## CaGe2, thin film exposing the (11-20) face, thickness ≈ 10 Å
r²SCAN results
density of electronic states g(E) within roughly 0.2 eV on either side of the Fermi level: 0.537 states/eV per atom

## Cs2MnI6 (Fm-3m)
HSE06 results
remark: doubtful: the cell isn't fully relaxed
atomic volume: 43.5 A^3/atom

## FeMn2S4 (Cm, #8), neutral Fe vacancy defect, cell size N_atoms = 28
LDA results
remark: doubtful
density of electronic states g(E) within roughly 0.4 eV on either side of the Fermi level: 0.873 states/eV per atom
spin polarisation near the Fermi level: 4.27 %
total spin moment per cell: 0.407 μ_B
maximum atom-resolved spin moment: 3.030 μ_B

## Co2Ga4IrNi(10-10) (R-3m, #166), 3.6 Å thick
r2SCAN+rVV10 results
magnetization M: 0.48 μ_B/atom

## Cd2SSe(1 0 0) (Pmmn, #59), 7.8 Å thick
N12-SX results
remark: doubtful: this k-mesh is coarse for a metal
ionization energy: 5.46 eV

## Ba3Cu6GeSi2 (C2/m, #12)
HSE06 results
enthalpy of formation: -0.29 eV atom⁻¹

## CaHgP2Sr(0 1 0) (Cmc21, #36), 8.3 Å thick
r2SCAN+D4 results
calculated E_gap: 0.77 eV

## As3In8PSb4 (Pmm2, #25), Mg dopant on an In site (site 8 of 8), on 1 of 16 sublattice sites
MACE-MPA-0 (machine-learned potential) results
substitution energy: -0.27 eV

## AgCu3Hf2In4Mg4Zr2 (Cmm2, #35)
BEEF-vdW results
remark: doubtful: it includes the strain energy of another functional's geometry
enthalpy of mixing ΔH_mix from the P-43m end members Mg4Hf4Cu3AgIn4 and Mg4Zr4Cu3AgIn4: -1.54 meV atom⁻¹

## La6NOSn2 (Fm-3m, #225), Al dopant on a Sn site, on 1 of 8 sublattice sites
HSE06 results
remark: doubtful
substitution energy: 1.14 eV

## GeSc2 (P4/nmm, #129), Bi dopant on a Ge site, on 1 of 8 sublattice sites
GGA-PBEsol results
density of electronic states g(E) within roughly 0.4 eV on either side of the Fermi level: 0.900 states/eV per atom

## W3SeS (Cmcm)
TPSS results
density of electronic states g(E) within roughly 0.4 eV on either side of the Fermi level: 0.727 states/eV per atom

## ScAl2 (P6/mmm), (11-20) surface, 6.7 Å film
mBEEF results
remark: doubtful: it includes the strain energy of another functional's geometry
γ_surf: 1.31 J/m²

## Br2Cl4MnTl2 (I4/mmm, #139)
GGA-PBEsol results
remark: doubtful
orientationally averaged effective hole mass (harmonic average): 0.961 mₑ

## Mg4Zr5 (I4/mmm, #139), neutral Zr vacancy defect (next to 6 Mg and 6 Zr), cell size N_atoms = 27
WC results
remark: doubtful: the average over energy may be far from the value at the Fermi level itself, and can even change the other way
density of electronic states g(E) within roughly 0.4 eV on either side of the Fermi level: 1.034 states/eV per atom

## Te8VZr3 (R-3m, #166), Bi dopant on a Te site (next to 1 V and 2 Zr), on 1 of 16 sublattice sites
rVV10 results
density of electronic states g(E) within roughly 0.4 eV on either side of the Fermi level: 0.555 states/eV per atom
spin polarisation near the Fermi level: 30.89 %
total spin moment per cell: 2.72 μ_B
maximum atom-resolved spin moment: 1.686 μ_B

## Cu3NiPd4 (P4/mmm, #123), neutral Cu vacancy defect (site 3 of 3), cell size N_atoms = 32
GGA-PBEsol results
density of electronic states g(E) within roughly 0.4 eV on either side of the Fermi level: 1.081 states/eV per atom
spin polarisation near the Fermi level: -31.16 %
total spin moment per cell: 6.183 μ_B
maximum atom-resolved spin moment: 0.904 μ_B

## Zr3Ta2C5 (C2/m), (100) surface, 14.0 Å film
HSEsol results
calculated E_gap: 0.00 eV

## rhombohedral KNbO3 (R3m), In substituting for Nb, 1 in 7
WC results
maximum atom-resolved spin moment: 0.084 μ_B

## B2 CuGd(1 1 0), 9.7 Å thick
optPBE-vdW results
magnetization M: 3.58 μ_B/atom

## Se10Sn4V (C2/m, #12)
HSE03 results
calculated E_gap: 0.00 eV

## STeW(0 0 1) (F-43m, #216), 5.1 Å thick
HSE06 results
remark: doubtful
calculated E_gap: 0.53 eV

## AuCu4Gd (F-43m, #216)
HSE06 results
density of electronic states g(E) within roughly 0.4 eV on either side of the Fermi level: 0.358 states/eV per atom
spin polarisation near the Fermi level: -12.89 %
maximum atom-resolved spin moment: 7.108 μ_B

## AgGaPd2, thin film exposing the (110) face, thickness ≈ 8 Å
BEEF-vdW results
work function Φ: 4.76 eV